TlHClBr in Cm, (010) surface, 15.0 Å film by r²SCAN -> ionization potential 6.32 eV
Ga2In2Mg7 in C2/m by PBEsol -> shortest distance between two atoms 2.738 Å
ZrI2Cl in Amm2, neutral vacant I site (site 3 of 3), supercell size: 32 atoms, reference: pure elements by HSE06+D3(BJ) (remark: doubtful: it includes the strain energy of another functional's geometry) -> formation energy 4.02 eV
AlB2-type ZrB2 in P6/mmm, Sb substituting for Zr, 1 in 8 by r²SCAN -> density of states within about 0.4 eV of the Fermi level 0.161 states/eV per atom
RuCo5Ge2Si in Amm2 by PBEsol -> density of states within about 0.4 eV of the Fermi level 1.192 states/eV per atom, spin polarisation near the Fermi level -51.84 %, largest spin moment on one atom 1.063 μB, energy of mixing from Ru6Ge2Si and Co6Ge2Si in the P-62m structure 14.01 meV/atom
CsBC4N4 in I41/a, neutral vacant Cs site, supercell size: 40 atoms, reference: pure elements by TM (remark: doubtful: it includes the strain energy of another functional's geometry) -> formation energy 7.31 eV
(0 0 1) Ni2PdB surface in Cmcm, film thickness 13.3 Å by HSE06 -> calculated band gap 0.00 eV
(1 0 0) perovskite HfCaS3 surface, film thickness 3.5 Å by HSEsol -> calculated smallest direct gap 1.342 eV
GaInSeTe, Pb-on-In substitution in a sheet, 1-in-9 replacement by r²SCAN -> lattice constant a 4.073 Å, height between the outermost atoms 5.262 Å, mean distance from the doped site to its 4 nearest neighbours 2.903 Å, change in area per atom 1.010 %
TaZr2C2 in C2/c, neutral vacant C site, 30 atoms per supercell by r²SCAN -> mean outward shift of the defect site's first shell of neighbours 0.063 Å, largest shift of a host atom 0.117 Å
MgB2F8 in C2/m by r²SCAN -> mean electron effective mass 0.64 electron masses
UNiO4 in Imma, neutral U vacancy, 24-atom cell by r²SCAN (remark: doubtful: the moment doesn't fit the electron count, so bands are partly filled on this k-mesh) -> net spin moment of the cell 4.667 μB, largest spin moment on one atom 1.101 μB
(1 0 0) EuC2 surface in I4/mmm, film thickness 9.5 Å by HSE06 -> calculated band gap 0.00 eV
SnIn2Te in I-42d, Bi-on-Sn substitution, 1-in-8 replacement by r²SCAN -> calculated gap between filled and empty levels 0.000 eV
(1 0 0) Ga2Zr2La surface in I4/mmm, film thickness 8.5 Å by HSE06 -> density of states within about 0.2 eV of the Fermi level 1.113 states/eV per atom
GaTiSr2O6 in Fm-3m by HSE06 -> density of states within about 0.4 eV of the Fermi level 0.437 states/eV per atom